- CaMgGe in F-43m, (110) surface, 4.8 Å film: DFT-PBE ionization energy 3.30 eV
- monoclinic In₄Ga₂Al₂Sb₃As₅ in Pm: PET-OMAD-S (machine-learned potential) bulk modulus B 52 GPa
- trigonal ordered GaTe₀.₅Se₀.₅ in P3m1, two-dimensional crystal, layer count 2: PBE+D3 ionization energy 4.90 eV
- BaZn2P2 in I4/mmm, Se substituting for P, 1 in 10: DFT (r2SCAN) unit-cell parameter a 4.039 Å, unit-cell edge length c 13.18 Å, average bond length at the dopant site (4 nearest neighbors) 2.650 Å, relative change in volume per atom 1.091 %